Simulation summary

Compound, Space group, System, Functional, Result
ScBaB2O6, "R-3, rhombohedral", uniaxially strained by +2% along [1-100], SevenNet-0 (machine-learned potential), energy difference ΔE with respect to the unstrained lattice 1.540 meV atom⁻¹; uniaxial tensile stress (negative in compression) 1.851 GPa
WTa3C4, "Pm-3m, cubic", -, TM, "near-Fermi-level density of states (DOS, window half-width ≈ 0.2 eV) 0.344 states/eV per atom"